Simulation summary

We ran r2SCAN with a full core hole on an O atom (neighbours Ga at 1.84 Å (which has 4 O), Ga at 1.95 Å (5 O), In at 2.12 Å (6 O)) in amorphous InGaZnO$_4$ (a-InGaZnO$_4$) (no defects, quench no. 7, restructured to lower energy, spectral broadening 1 eV, energy calibration based on the experimental peak position of ZnO) (remark: such values missed their lab check; a learned potential made the glass) and found that its O K-edge absorption onset at a cross section of 0.25 Mb is 532.10 eV, its absorption-weighted mean photon energy ⟨E⟩ at the O K edge from 528 to 548 eV is 538.81 eV, its photon energy of the 1st of 3 absorption maxima at the oxygen K edge is 534.5 eV, its O K-edge XAS peak position (peak 2 of 3) is 537.4 eV and its oxygen K-edge NEXAFS peak position (3rd peak out of 3) is 541.6 eV.